{"formula": "Sn3O4", "sg": "P21/c", "case": "Ir substituting for Sn (6-fold site), 1 in 12", "xc": "DFT (LDA)", "remark": "doubtful: it includes the strain energy of another functional's geometry", "ΔE_sub [eV]": 3.64}
{"formula": "AgCu2Al4", "sg": "I4mm", "case": "Zn substituting for Cu (next to 8 Al and 4 Cu), 1 in 10", "xc": "hybrid DFT (HSE06)", "ΔE_sub [eV]": 0.39}
{"formula": "C14 ZrV2", "case": "Ti_{V} center (site 2 of 2), 1 in 24", "xc": "r2SCAN+D3(BJ)", "ΔE_sub [eV]": 0.30}
{"formula": "Ti3IrO", "sg": "I4/mcm", "case": "Fe_{Ir} center, 1 in 8", "xc": "r2SCAN+rVV10", "ΔE_sub [eV]": 2.24}
{"formula": "Pb3Sn2S2Se3", "sg": "R3m", "case": "Bi_{S} center (next to 6 Pb), 1 in 8", "xc": "DFT (r2SCAN)", "remark": "doubtful", "ΔE_sub [eV]": 2.23}
{"formula": "Ga2AlB2As5", "sg": "Cm", "case": "Ge_{B} center (site 1 of 2), 1 in 12", "xc": "PET-OMat-S+D3(BJ) (machine-learned potential)", "ΔE_sub [eV]": -0.07}
{"formula": "tausonite (SrTiO3)", "case": "Ir_{Ti} center, 1 in 8", "xc": "WC", "remark": "doubtful: it includes the strain energy of another functional's geometry", "ΔE_sub [eV]": 7.76}
{"formula": "Pb3O4", "sg": "Pbam", "case": "Ir_{Pb} center (site 1 of 2), 1 in 12", "xc": "DFT (LDA)", "remark": "doubtful: it includes the strain energy of another functional's geometry", "ΔE_sub [eV]": 0.47}
{"formula": "TiS", "sg": "P-6m2", "case": "Re_{Ti} center, 1 in 18", "xc": "hybrid DFT (HSE06)", "ΔE_sub [eV]": 4.26}
{"formula": "Y3Sc2In3N8", "sg": "Cm", "case": "Zr_{Sc} center (site 2 of 2), 1 in 4", "xc": "vdW-DF3-opt2", "remark": "doubtful: it includes the strain energy of another functional's geometry", "ΔE_sub [eV]": 0.14}
{"formula": "TiNi2Cu", "sg": "Pmmn", "case": "Zr substituting for Ti, 1 in 8", "xc": "r2SCAN+SOC", "remark": "doubtful: it includes the strain energy of another functional's geometry", "ΔE_sub [eV]": 0.21}
{"formula": "Pd2InSb", "sg": "P-6m2", "case": "Mg_{In} center, 1 in 8", "xc": "N12", "remark": "doubtful", "ΔE_sub [eV]": 0.08}